S [C2/c] | r2SCAN+D3(BJ) | m_h* (harmonic average over directions) 3.232 m0
SeSnTe₅Zn₅ [Cm] | DFT-PBEsol | m_h* (harmonic average over directions) 0.472 m0
ClNa, +0.75% biaxial strain parallel to (110) | DFT (LDA) | m_h* (harmonic average over directions) 1.234 m0 | strain energy 0.440 meV per atom | mean in-plane normal stress in the tension-positive convention 0.447 GPa
CuGaMgTe₃ [Cm] | DFT-PBEsol (remark: doubtful) | m_h* (harmonic average over directions) 0.175 m0